Within r²SCAN molecular dynamics, the recoil ejection of O from the surface of rearranged form of α-cristobalite SiO2(101) with NH2 (kick along the outward normal to the O atom, which has 2 O-Si bonds to the surface and lies 2.29 Å below the highest atom, 1.63 nm² cell at 0 K, one trajectory after a recoil of 12.33 eV) is found to have a F_restoring on O at t = 4.52 fs of 5.90 eV/Å, a F_restoring on O at t = 9.71 fs of 7.36 eV/Å, a F_restoring on O at t = 15.21 fs of 4.98 eV/Å, a F_restoring on O at t = 23.78 fs of 1.69 eV/Å, a F_restoring on O at t = 34.28 fs of 0.98 eV/Å and a F_restoring on O at t = 44.78 fs of 0.52 eV/Å.

Within r²SCAN molecular dynamics, the recoil ejection of O from the surface of monolayer of MoS2, then modified (added O: 0.7 per nm²) (kick along the outward normal to the O atom, which has 1 O-S bond to the surface and is outermost, 1.40 nm² cell at 0 K, one trajectory after a recoil of 4.231 eV) is found to have a F_restoring on O at t = 8.63 fs of 5.66 eV/Å, a F_restoring on O at t = 27.52 fs of 0.15 eV/Å, a F_restoring on O at t = 48.52 fs of 0.14 eV/Å and a F_restoring on O at t = 72.52 fs of 0.07 eV/Å.

Within r²SCAN molecular dynamics, the recoil ejection of O from the surface of bare α-Al2O3(0001) (kick 25° from the outward normal at a random open azimuth to the O atom, which has 3 O-Al bonds to the surface and lies 0.14 Å below the highest atom, 1.37 nm² cell at 0 K, one trajectory after a recoil of 14.09 eV) is found to have a F_restoring on O at t = 44.97 fs of 1.48 eV/Å, a F_restoring on O at t = 55.71 fs of 1.06 eV/Å, a F_restoring on O at t = 69.5 fs of 0.61 eV/Å and a F_restoring on O at t = 86.57 fs of 0.31 eV/Å.

Within r²SCAN molecular dynamics, the recoil ejection of O from the surface of bare anatase TiO2(101) (kick along the outward normal to the O atom, which has 3 O-Ti bonds to the surface and lies 0.64 Å below the highest atom, 1.16 nm² cell at 0 K, one trajectory after a recoil of 10.32 eV) is found to have a F_restoring on O at t = 59.15 fs of 0.42 eV/Å.

Within r²SCAN molecular dynamics, the recoil ejection of O from the surface of initially bare TiN(100), then modified (N replaced by O: 2.8 per nm²) (kick along the outward normal to the O atom, which has 5 O-Ti bonds to the surface and lies 0.14 Å below the highest atom, 0.71 nm² cell at 0 K, one trajectory after a recoil of 9.485 eV) is found to have a F_restoring on O at t = 5.09 fs of 1.69 eV/Å, a F_restoring on O at t = 10.43 fs of 2.95 eV/Å, a F_restoring on O at t = 15.27 fs of 3.56 eV/Å, a F_restoring on O at t = 21.95 fs of 3.59 eV/Å, a F_restoring on O at t = 30.11 fs of 2.19 eV/Å and a F_restoring on O at t = 38.32 fs of 1.31 eV/Å.